Simulation summary

a-In–Ga–Zn–O with cation ratio In:Ga:Zn = 2:1:3, O atom (bonded to 2 Ga and 1 Zn at 1.83 to 1.89 Å), melt-quench model no. 6, without defects / r2SCAN with semicore states (remark: such values missed their lab check; a learned potential made the glass) / NQCC C_Q for ¹⁷O 5.16 MHz
amorphous In-Ga-Zn oxide (In:Ga:Zn = 3:2:1), O atom (bonded to 1 In, 1 Ga and 1 Zn; 3.94 Å from the defect) at an O vacancy holding one H (charge -1; as H on metal; the missing O was bonded to 3 In; nearest metals In at 1.9 Å, In at 2.0 Å, In at 2.4 Å, In at 3.0 Å and Ga at 3.5 Å) / HSE06 on r2SCAN geometries (remark: such values missed their lab check; a learned potential made the glass; metals trap two of the electrons, and in HSE06 such forms are almost never as stable as charge +1) / NQCC C_Q for ¹⁷O 4.84 MHz
a-In–Ga–Zn–O with cation ratio In:Ga:Zn = 3:1:1, O atom (bonded to 3 In and 1 Zn; 3.51 Å from the defect) at interstitial H (charge -1; as H on metal; nearest metals Ga at 1.8 Å, In at 1.9 Å, Zn at 3.0 Å, In at 3.4 Å and In at 3.4 Å) / r²SCAN (remark: such values missed their lab check; a learned potential made the glass; usually not the lowest form at this charge) / NQCC C_Q for ¹⁷O 2.13 MHz / quadrupole asymmetry parameter η 0.60
amorphous indium gallium oxide with an atomic In:Ga ratio of 1:1, O atom (bonded to 1 In and 2 Ga; to 2 In and 2 Ga without the defect; 3.15 Å from the defect) at interstitial H (charge +1; as a hydroxyl; nearest metals Ga at 2.3 Å, Ga at 2.5 Å, In at 2.7 Å, In at 2.8 Å and Ga at 3.3 Å) / LAK on r2SCAN geometries (remark: such values missed their lab check; a learned potential made the glass; includes a lasting rearrangement of the glass) / NQCC C_Q for ¹⁷O -4.82 MHz
a-InGaZnO4 (cooling rate 3 K/ps), O atom (bonded to 2 In and 2 Ga; 2.73 Å from the defect) at an O vacancy holding one H (charge -1; as H on metal; the missing O was bonded to 3 Ga; nearest metals Ga at 1.7 Å, Ga at 2.0 Å, Ga at 2.2 Å, Ga at 3.0 Å and Zn at 3.3 Å) / r²SCAN (remark: such values missed their lab check; a learned potential made the glass; metals trap two of the electrons, and in HSE06 such forms are almost never as stable as charge +1) / NQCC C_Q for ¹⁷O 4.37 MHz / quadrupole asymmetry parameter η 0.29
amorphous gallium zinc oxide with an atomic Ga:Zn ratio of 1:1, O atom (bonded to 1 Ga and 2 Zn; 3.67 Å from the defect) at an O vacancy (charge +2; the missing O was bonded to 4 Zn; nearest metals Zn at 1.8 Å, Zn at 2.1 Å, Zn at 2.4 Å, Zn at 2.5 Å and Ga at 3.0 Å) / r²SCAN (remark: such values missed their lab check; a learned potential made the glass) / NQCC C_Q for ¹⁷O 3.69 MHz / quadrupole asymmetry parameter η 0.30
amorphous gallium zinc oxide with an atomic Ga:Zn ratio of 1:5, O atom (bonded to 1 Ga and 3 Zn at 1.88 to 2.16 Å), melt-quench model no. 5, without defects / r2SCAN with semicore states (remark: such values missed their lab check; a learned potential made the glass) / NQCC C_Q for ¹⁷O 4.03 MHz
a-In–Ga–Zn–O with cation ratio In:Ga:Zn = 2:3:1, O atom (bonded to 1 In and 2 Ga; 2.69 Å from the defect) at interstitial H (charge -1; as H on metal; nearest metals Ga at 1.6 Å, In at 1.9 Å, Ga at 2.9 Å, In at 3.3 Å and Ga at 3.4 Å) / r²SCAN (remark: such values missed their lab check; a learned potential made the glass; usually not the lowest form at this charge; includes a lasting rearrangement of the glass) / NQCC C_Q for ¹⁷O 5.49 MHz / quadrupole asymmetry parameter η 0.41
amorphous Ga-Zn oxide (Ga:Zn = 5:1), O atom (bonded to 3 Ga; 3.10 Å from the defect) at interstitial H (charge -1; as a hydroxyl; nearest metals Ga at 2.5 Å, Zn at 2.5 Å, Ga at 2.6 Å, Ga at 2.7 Å and Ga at 2.9 Å) / LAK on r2SCAN geometries (remark: such values missed their lab check; a learned potential made the glass; metals trap two of the electrons) / NQCC C_Q for ¹⁷O 5.32 MHz
amorphous indium zinc oxide with an atomic In:Zn ratio of 1:2, O atom (of a hydroxyl; neighbours Zn at 1.99 Å (which has 4 O), Zn at 2.03 Å (4 O), Zn at 2.12 Å (6 O); H at 0.986 Å; 0.99 Å from the defect) at interstitial H (charge +1; as a hydroxyl; nearest metals Zn at 2.3 Å, Zn at 2.4 Å, In at 2.5 Å, Zn at 2.5 Å and Zn at 2.6 Å) / LAK on r2SCAN geometries (remark: such values missed their lab check; a learned potential made the glass) / NQCC C_Q for ¹⁷O -5.45 MHz / quadrupole asymmetry parameter η 0.38
a-In–Ga–Zn–O with cation ratio In:Ga:Zn = 5:1:6, O atom (neighbours Zn at 2.01 Å (which has 4 O), In at 2.09 Å (4 O), In at 2.24 Å (5 O), In at 2.30 Å (6 O); 2.6 Å from the defect) at an O vacancy holding one H (charge +1; as H on metal; the missing O was bonded to 3 In and 1 Zn; nearest metals Zn at 2.0 Å, In at 2.3 Å, In at 2.4 Å, In at 2.8 Å and In at 2.8 Å) / HSE06 on r2SCAN geometries (remark: such values missed their lab check; a learned potential made the glass) / NQCC C_Q for ¹⁷O 3.43 MHz / quadrupole asymmetry parameter η 0.73
amorphous indium gallium oxide with an atomic In:Ga ratio of 2:1, O atom (neighbours In at 2.02 Å (which has 4 O), In at 2.09 Å (5 O), In at 2.12 Å (4 O); 3.28 Å from the defect) at interstitial H (charge -1; as H on metal; nearest metals In at 1.8 Å, In at 2.0 Å, Ga at 2.7 Å, In at 3.5 Å and In at 3.6 Å) / r²SCAN (remark: such values missed their lab check; a learned potential made the glass; usually not the lowest form at this charge; includes a lasting rearrangement of the glass) / NQCC C_Q for ¹⁷O 6.06 MHz / quadrupole asymmetry parameter η 0.40
amorphous Ga-Zn oxide (Ga:Zn = 1:2), O atom (bonded to 3 Ga; 3.53 Å from the defect) at interstitial H (charge +1; as a hydroxyl; nearest metals Ga at 2.4 Å, Zn at 2.5 Å, Zn at 2.5 Å, Zn at 2.7 Å and Zn at 2.7 Å) / r²SCAN (remark: such values missed their lab check; a learned potential made the glass; includes a lasting rearrangement of the glass) / NQCC C_Q for ¹⁷O 5.23 MHz / quadrupole asymmetry parameter η 0.47
a-In–Ga–Zn–O with cation ratio In:Ga:Zn = 1:2:1, O atom (bonded to 1 In and 2 Ga; 3.30 Å from the defect) at an O vacancy holding one H (charge +1; as H on metal; the missing O was bonded to 1 In and 2 Ga; nearest metals Ga at 1.7 Å, In at 2.7 Å, Ga at 2.9 Å, Ga at 3.0 Å and Zn at 3.1 Å) / r²SCAN (remark: such values missed their lab check; a learned potential made the glass) / NQCC C_Q for ¹⁷O 4.40 MHz / quadrupole asymmetry parameter η 0.45
amorphous gallium zinc oxide with an atomic Ga:Zn ratio of 2:1, O atom (bonded to 3 Ga; to 2 Ga and 1 Zn without the defect; 2.02 Å from the defect) at an O vacancy holding one H (charge +1; as H on metal; the missing O was bonded to 2 Ga and 1 Zn; nearest metals Ga at 1.6 Å, Zn at 1.9 Å, Ga at 2.1 Å, Zn at 3.4 Å and Zn at 3.7 Å) / LAK on r2SCAN geometries (remark: such values missed their lab check; a learned potential made the glass) / NQCC C_Q for ¹⁷O 4.89 MHz
amorphous In-Ga-Zn oxide (In:Ga:Zn = 1:3:6), O atom (bonded to 1 Ga and 2 Zn; 2.38 Å from the defect) at an O vacancy (charge +2; the missing O was bonded to 2 Ga and 1 Zn; nearest metals Ga at 1.8 Å, Zn at 1.9 Å, Ga at 2.7 Å, In at 3.1 Å and Zn at 3.1 Å) / r²SCAN (remark: such values missed their lab check; a learned potential made the glass) / NQCC C_Q for ¹⁷O -4.38 MHz / quadrupole asymmetry parameter η 0.82
amorphous indium zinc oxide with an atomic In:Zn ratio of 5:1, O atom (bonded to 2 In and 2 Zn; 3.59 Å from the defect) at an O vacancy (charge 0; the missing O was bonded to 2 In and 1 Zn; nearest metals In at 1.2 Å, In at 2.1 Å, Zn at 2.2 Å, Zn at 3.1 Å and In at 3.4 Å) / LAK on r2SCAN geometries (remark: such values missed their lab check; a learned potential made the glass) / NQCC C_Q for ¹⁷O 2.32 MHz
amorphous indium zinc oxide with an atomic In:Zn ratio of 1:1, O atom (bonded to 1 In and 2 Zn at 1.93 to 2.05 Å), melt-quench model no. 6, without defects / r2SCAN with semicore states (remark: such values missed their lab check; a learned potential made the glass) / NQCC C_Q for ¹⁷O -2.07 MHz
a-In–Ga–Zn–O with cation ratio In:Ga:Zn = 1:4:1, O atom (bonded to 3 Ga; to 3 Ga and 1 Zn without the defect; 3.07 Å from the defect) at an O vacancy (charge +2; the missing O was bonded to 1 In, 1 Ga and 1 Zn; nearest metals Ga at 2.0 Å, Zn at 2.3 Å, In at 2.8 Å, Ga at 3.1 Å and Zn at 3.1 Å) / LAK on r2SCAN geometries (remark: such values missed their lab check; a learned potential made the glass; includes a lasting rearrangement of the glass) / NQCC C_Q for ¹⁷O 5.46 MHz
amorphous In-Zn oxide (In:Zn = 2:1), O atom (neighbours Zn at 2.06 Å (which has 4 O), In at 2.17 Å (5 O), In at 2.18 Å (6 O), In at 2.18 Å (5 O); 3.25 Å from the defect) at an O vacancy (charge 0; the missing O was bonded to 3 In and 1 Zn; nearest metals In at 1.6 Å, Zn at 1.8 Å, In at 2.0 Å, In at 2.9 Å and In at 3.7 Å) / HSE06 on r2SCAN geometries (remark: such values missed their lab check; a learned potential made the glass; includes a lasting rearrangement of the glass; the sign means little, as η is near 1) / NQCC C_Q for ¹⁷O 1.19 MHz / quadrupole asymmetry parameter η 1
amorphous Ga2O3, O atom (bonded to 2 Ga; 3.89 Å from the defect) at an O vacancy (charge +2; the missing O was bonded to 3 Ga; nearest metals Ga at 1.8 Å, Ga at 2.5 Å, Ga at 2.5 Å, Ga at 2.5 Å and Ga at 3.1 Å) / HSE06 on r2SCAN geometries (remark: such values missed their lab check; a learned potential made the glass; includes a lasting rearrangement of the glass) / NQCC C_Q for ¹⁷O 5.03 MHz
amorphous indium zinc oxide with an atomic In:Zn ratio of 1:3, O atom (bonded to 1 In and 3 Zn; 3.41 Å from the defect) at interstitial H (charge -1; as H on metal; nearest metals Zn at 1.6 Å, Zn at 1.9 Å, In at 2.2 Å, Zn at 3.0 Å and Zn at 3.1 Å) / LAK on r2SCAN geometries (remark: such values missed their lab check; a learned potential made the glass; usually not the lowest form at this charge; the sign means little, as η is near 1) / NQCC C_Q for ¹⁷O 1.70 MHz
amorphous In-Ga oxide (In:Ga = 1:5), O atom (bonded to 1 In and 2 Ga; 2.46 Å from the defect) at an O vacancy holding one H (charge -1; as H on metal; the missing O was bonded to 1 In and 2 Ga; nearest metals Ga at 1.4 Å, Ga at 1.6 Å, In at 2.4 Å, Ga at 2.8 Å and Ga at 3.4 Å) / HSE06 on r2SCAN geometries (remark: such values missed their lab check; a learned potential made the glass; metals trap two of the electrons, and in HSE06 such forms are almost never as stable as charge +1) / NQCC C_Q for ¹⁷O 5.51 MHz
amorphous In-Ga-Zn oxide (In:Ga:Zn = 3:1:2), O atom (bonded to 2 In and 2 Zn; 3.67 Å from the defect) at interstitial H (charge -1; as a hydroxyl; nearest metals Zn at 2.6 Å, In at 2.8 Å, Ga at 2.8 Å, In at 2.8 Å and Zn at 2.9 Å) / HSE06 on r2SCAN geometries (remark: such values missed their lab check; a learned potential made the glass; it may ionize in a larger cell; metals trap two of the electrons, and in HSE06 such forms are almost never as stable as charge +1) / NQCC C_Q for ¹⁷O -1.58 MHz
amorphous In-Ga-Zn oxide (In:Ga:Zn = 2:1:2), O atom (bonded to 2 Ga and 1 Zn at 1.83 to 1.95 Å), defect-free, quenched sample 5 / LAK on r2SCAN geometries (remark: such values missed their lab check; a learned potential made the glass) / NQCC C_Q for ¹⁷O 2.93 MHz
a-In–Ga–Zn–O with cation ratio In:Ga:Zn = 4:1:1, O atom (bonded to 3 In and 1 Ga; to 2 In and 1 Ga without the defect; 3.44 Å from the defect) at interstitial H (charge +1; as a hydroxyl; nearest metals Ga at 2.7 Å, In at 2.7 Å, In at 2.8 Å, In at 2.9 Å and In at 3.0 Å) / r²SCAN (remark: such values missed their lab check; a learned potential made the glass; includes a lasting rearrangement of the glass) / NQCC C_Q for ¹⁷O -2.22 MHz / quadrupole asymmetry parameter η 0.72
a-In–Ga–Zn–O with cation ratio In:Ga:Zn = 5:1:3, O atom (bonded to 2 In and 2 Zn; 2.80 Å from the defect) at interstitial H (charge -1; as a hydroxyl; nearest metals In at 2.5 Å, In at 2.5 Å, Zn at 2.5 Å, In at 2.6 Å and In at 2.7 Å) / HSE06 on r2SCAN geometries (remark: such values missed their lab check; a learned potential made the glass; it may ionize in a larger cell; metals trap two of the electrons, and in HSE06 such forms are almost never as stable as charge +1; includes a lasting rearrangement of the glass) / NQCC C_Q for ¹⁷O 3.00 MHz
a-In–Ga–Zn–O with cation ratio In:Ga:Zn = 2:1:1, O atom (bonded to 3 In at 2.01 to 2.18 Å), melt-quench model no. 8, without defects / LAK on r2SCAN geometries (remark: such values missed their lab check; a learned potential made the glass) / NQCC C_Q for ¹⁷O 3.82 MHz
amorphous indium gallium oxide with an atomic In:Ga ratio of 3:1, O atom (bonded to 3 In and 1 Ga; 3.01 Å from the defect) at an O vacancy holding one H (charge +1; as H on metal; the missing O was bonded to 4 In; nearest metals In at 2.2 Å, In at 2.3 Å, In at 2.3 Å, In at 2.4 Å and In at 3.6 Å) / r²SCAN (remark: such values missed their lab check; a learned potential made the glass) / NQCC C_Q for ¹⁷O -2.93 MHz / quadrupole asymmetry parameter η 0.54